DFT results

reaction Ru(acac)3* + H* → Ru(acac)2* + Hacac* on Ru(0001) precovered with 7.5 H per nm², 1.59 nm² cell, Hacac: acetylacetone (enol), acac: acetylacetonate by harmonic transition-state theory on RPBE//rev-vdW-DF2 (remark: the barrier may be too low, as DFT didn't follow the whole path; DFT didn't follow the whole path; may be too fast, as any rise to the separated fragments isn't counted) → base-10 logarithm of the per-site forward rate constant in s⁻¹ at 200 °C and unit coverages -4.1, base-10 logarithm of the per-site forward rate constant in s⁻¹ at 300 °C and unit coverages -1.0, base-10 logarithm of the per-site forward rate constant in s⁻¹ at 400 °C and unit coverages 1.1
loss of one F atom from adsorbed SiHF to the surface, forming SiH* and F*, on Si-terminated NiSi$_2$(111) by harmonic transition-state theory on optB88-vdW//rev-vdW-DF2 (remark: the same calculation in rev-vdW-DF2 missed its lab check on barriers) → log10(k$_1$/s⁻¹), forward step, T = 200 °C 5.3, log10(k$_1$/s⁻¹), forward step, T = 300 °C 6.6, log10(k$_1$/s⁻¹), forward step, T = 400 °C 7.5, lg(k$_{rev}$/s⁻¹) at 300 °C, site-normalised, unit coverages 4.2
surface reaction SiF$_2$CH$_3$(ad) → CH$_3$(ad) + SiF$_2$(ad) on Si-terminated MoSi$_2$(10$\bar{1}$1) (hexagonal phase) by harmonic transition-state theory on RPBE//rev-vdW-DF2 → log10(k$_1$/s⁻¹), forward step, T = 200 °C 3.7, log10(k$_1$/s⁻¹), forward step, T = 300 °C 5.1, log10(k$_1$/s⁻¹), forward step, T = 400 °C 6.1, lg(k$_{rev}$/s⁻¹) at 300 °C, site-normalised, unit coverages 3.8
reaction Al(C2H5)2(MeCp)* → Al(C2H5)2* + (MeCp)* on Al/Sc-terminated Al3Sc(111) by harmonic transition-state theory on optB88-vdW//rev-vdW-DF2 (remark: the same calculation in rev-vdW-DF2 missed its lab check on barriers) → log10(k$_1$/s⁻¹), forward step, T = 200 °C 11.2, log10(k$_1$/s⁻¹), forward step, T = 300 °C 11.5, log10(k$_1$/s⁻¹), forward step, T = 400 °C 11.7, lg(k$_{rev}$/s⁻¹) at 300 °C, site-normalised, unit coverages 3.6, log10 of the reactive sticking probability at 300 °C 0.0
C$_2$H$_6$* decomposition to C$_2$H$_5$* + H* over Mo/N-terminated β-Mo$_2$N(001) by harmonic transition-state theory on RPBE//rev-vdW-DF2 (remark: the reactant is unbound in this method, so this means little) → log10(k$_1$/s⁻¹), forward step, T = 200 °C 3.2, log10(k$_1$/s⁻¹), forward step, T = 300 °C 4.7, log10(k$_1$/s⁻¹), forward step, T = 400 °C 5.8
the reaction Ni(iPr-dad)* → Ni(CH3CH(CH3)NCHCHNC(CH3)CH3)* + H* on Ni(111), iPr-dad: 1,4-diisopropyl-1,4-diazabutadiene by harmonic transition-state theory on rev-vdW-DF2 (remark: this method missed its lab check on barriers) → log10(k$_1$/s⁻¹), forward step, T = 200 °C 8.7, log10(k$_1$/s⁻¹), forward step, T = 300 °C 9.5, log10(k$_1$/s⁻¹), forward step, T = 400 °C 10.0, lg(k$_{rev}$/s⁻¹) at 300 °C, site-normalised, unit coverages 7.4
dissociation of adsorbed CH$_3$NCH$_2$ into adsorbed CH$_2$NCH$_2$ and H on the Al/Co-terminated CoAl(110) surface by harmonic transition-state theory on rev-vdW-DF2 (remark: this method missed its lab check on barriers) → log10(k$_1$/s⁻¹), forward step, T = 200 °C 5.9, log10(k$_1$/s⁻¹), forward step, T = 300 °C 7.2, log10(k$_1$/s⁻¹), forward step, T = 400 °C 8.1, lg(k$_{rev}$/s⁻¹) at 300 °C, site-normalised, unit coverages 5.7, log10 of the reactive sticking probability at 300 °C 0.0
Ta(CH$_3$)$_3$Cl$_2$* + H* -> Ta(CH$_3$)$_3$Cl* + HCl* step on the Si-terminated TaSi$_2$(10$\bar{1}$2) slab by harmonic transition-state theory on rev-vdW-DF2 (remark: this method missed its lab check on barriers) → base-10 logarithm of the per-site forward rate constant in s⁻¹ at 200 °C and unit coverages -0.7, base-10 logarithm of the per-site forward rate constant in s⁻¹ at 300 °C and unit coverages 1.8, base-10 logarithm of the per-site forward rate constant in s⁻¹ at 400 °C and unit coverages 3.5, lg(k$_{rev}$/s⁻¹) at 300 °C, site-normalised, unit coverages 9.2